{"compound": "LaGaSi2", "space_group": "P-3m1", "method": "optPBE-vdW", "density of states within about 0.2 eV of the Fermi level [states/eV per atom]": 0.456}
{"compound": "AlB2-type ZrB2", "space_group": "P6/mmm", "method": "LDA", "density of states within about 0.2 eV of the Fermi level [states/eV per atom]": 0.103}
{"compound": "Rh2NiIn4", "space_group": "I4/mmm", "method": "r²SCAN+rVV10", "density of states within about 0.2 eV of the Fermi level [states/eV per atom]": 0.497}
{"compound": "Ba3La", "space_group": "Pm-3m", "method": "PBEsol", "remark": "doubtful", "density of states within about 0.2 eV of the Fermi level [states/eV per atom]": 1.678}
{"compound": "PdAuIn2", "space_group": "P-3m1", "method": "r2SCAN", "density of states within about 0.2 eV of the Fermi level [states/eV per atom]": 0.403, "mean Fermi velocity [10⁵ m/s]": 9.524}
{"compound": "BaPtGa3", "space_group": "I4mm", "method": "PBEsol", "density of states within about 0.2 eV of the Fermi level [states/eV per atom]": 0.487, "shear modulus (Hill average) [GPa]": 31.05, "Young's modulus (Hill average) [GPa]": 81.48, "elastic constant C11 [GPa]": 111.1, "elastic constant C12 [GPa]": 36.12, "elastic constant C13 [GPa]": 61.49}
{"compound": "C15 Laves phase TaV2", "method": "LDA", "density of states within about 0.2 eV of the Fermi level [states/eV per atom]": 1.536}
{"compound": "CaY2InS", "space_group": "P4/mmm", "system": "on the lattice of CaLa2InS", "method": "MS0", "density of states within about 0.2 eV of the Fermi level [states/eV per atom]": 0.561}
{"compound": "LiPdAu6", "space_group": "I4/mmm", "method": "LAK", "density of states within about 0.2 eV of the Fermi level [states/eV per atom]": 0.293}
{"compound": "β-NiMn", "method": "r2SCAN", "density of states within about 0.2 eV of the Fermi level [states/eV per atom]": 0.533, "mean Fermi velocity [10⁵ m/s]": 4.160, "spin polarisation near the Fermi level [%]": -39.80, "largest spin moment on one atom [μB]": 3.879}
{"compound": "PbSi3", "space_group": "Fmm2", "method": "LDA", "density of states within about 0.2 eV of the Fermi level [states/eV per atom]": 0.074}
{"compound": "Mg3BeAs2O", "space_group": "P4/mmm", "method": "AM05", "density of states within about 0.2 eV of the Fermi level [states/eV per atom]": 0.105}
{"compound": "BaAgSn", "space_group": "P4/nmm", "method": "HSE06", "density of states within about 0.2 eV of the Fermi level [states/eV per atom]": 0.635}
{"compound": "WPd4", "space_group": "I4/m", "method": "vdW-DF3-opt1", "density of states within about 0.2 eV of the Fermi level [states/eV per atom]": 0.755}
{"compound": "CaRhAl", "space_group": "P-62m", "method": "r2SCAN", "density of states within about 0.2 eV of the Fermi level [states/eV per atom]": 0.425}
{"compound": "Sc6O", "space_group": "P-31m", "method": "HSE06", "density of states within about 0.2 eV of the Fermi level [states/eV per atom]": 1.079}
{"compound": "Y4InZn", "space_group": "P4/mmm", "system": "on the lattice of Y4AuZn", "method": "r2SCAN", "density of states within about 0.2 eV of the Fermi level [states/eV per atom]": 1.084}
{"compound": "Ti2CrMn2Fe", "space_group": "C2/m", "system": "constrained to the Zr2CrMn2Fe lattice", "method": "PBEsol", "remark": "doubtful", "density of states within about 0.2 eV of the Fermi level [states/eV per atom]": 0.939, "spin polarisation near the Fermi level [%]": 11.33, "largest spin moment on one atom [μB]": 1.523}
{"compound": "ZrNiGeSi", "space_group": "Pmn2_1", "method": "PBEsol", "density of states within about 0.2 eV of the Fermi level [states/eV per atom]": 0.275, "shear modulus (Hill average) [GPa]": 51.75, "Young's modulus (Hill average) [GPa]": 137.8, "Poisson's ratio (Hill average)": 0.331, "longitudinal speed of sound in a polycrystal [km/s]": 5.396, "transverse speed of sound in a polycrystal [km/s]": 2.712}
{"compound": "rutile iridium oxide", "system": "+2% strain along the [100] axis, no transverse cell relaxation", "method": "OFR2", "density of states within about 0.2 eV of the Fermi level [states/eV per atom]": 0.517, "energy relative to the unstrained cell [meV/atom]": 4.067, "uniaxial stress, positive in tension [GPa]": 6.372}
{"compound": "SrAg5Cd", "space_group": "I-4m2", "method": "HSE12s", "density of states within about 0.2 eV of the Fermi level [states/eV per atom]": 0.392}
{"compound": "LiZn2GaAl", "space_group": "I-4m2", "method": "AM05", "density of states within about 0.2 eV of the Fermi level [states/eV per atom]": 0.374}
{"compound": "ZrCu2Ga", "space_group": "Fm-3m", "system": "-1.5% uniaxial strain along [111]", "method": "PBEsol", "density of states within about 0.2 eV of the Fermi level [states/eV per atom]": 0.296, "mean Fermi velocity [10⁵ m/s]": 7.439, "energy relative to the unstrained cell [meV/atom]": 1.759, "uniaxial stress, positive in tension [GPa]": -2.776}
{"compound": "MgIr3", "space_group": "Imm2", "system": "-1.5% biaxial strain in the (001) plane", "method": "WC", "density of states within about 0.2 eV of the Fermi level [states/eV per atom]": 0.463, "mean Fermi velocity [10⁵ m/s]": 5.629}
{"compound": "ordered In0.5Al0.5P0.25Sb0.75", "space_group": "R3m", "system": "-1% biaxial strain parallel to (0001)", "method": "AM05", "density of states within about 0.2 eV of the Fermi level [states/eV per atom]": 0.048, "energy relative to the unstrained cell [meV/atom]": 1.824, "mean in-plane stress, positive in tension [GPa]": -1.079}
{"compound": "NiAl", "space_group": "Imma", "method": "BLYP", "density of states within about 0.2 eV of the Fermi level [states/eV per atom]": 0.243, "mean Fermi velocity [10⁵ m/s]": 6.985}
{"compound": "V2MoSi", "space_group": "Ama2", "method": "HSEsol", "remark": "doubtful: the average over energy may be far from the value at the Fermi level itself, and can even change the other way", "density of states within about 0.2 eV of the Fermi level [states/eV per atom]": 0.327}
{"compound": "ZrPdAl", "space_group": "P63/mmc", "system": "on the lattice of ZrNiAl", "method": "HSE06", "density of states within about 0.2 eV of the Fermi level [states/eV per atom]": 0.314}
{"compound": "In4BP4Sb", "space_group": "R3m", "system": "at 3 GPa", "method": "HSE06", "remark": "doubtful", "density of states within about 0.2 eV of the Fermi level [states/eV per atom]": 0.059}
{"compound": "delta′-niobium nitride", "system": "at 2.5 GPa", "method": "LDA", "density of states within about 0.2 eV of the Fermi level [states/eV per atom]": 0.199, "mean Fermi velocity [10⁵ m/s]": 4.918}
{"compound": "ZrZnGe2", "space_group": "P4/nmm", "method": "PBEsol", "remark": "doubtful", "density of states within about 0.2 eV of the Fermi level [states/eV per atom]": 0.215}
{"compound": "1T-vanadium diselenide", "space_group": "P-3m1", "system": "under uniaxial strain of -2% in the [0001] direction", "method": "MGGAC", "density of states within about 0.2 eV of the Fermi level [states/eV per atom]": 0.522, "mean Fermi velocity [10⁵ m/s]": 2.042, "spin polarisation near the Fermi level [%]": 84.32, "largest spin moment on one atom [μB]": 1.374}